Calculated properties

rev-vdW-DF2 predicts that GeS2 [I-42d] (biaxially strained by -1.2% in the (110) plane) (remark: doubtful: it relaxed to a cell whose proportions differ from the given one's by over 8%) has a computed Eg^dir of 2.277 eV.

r2SCANh predicts that CsAgTe [P-6m2] has a computed Eg^dir of 1.503 eV.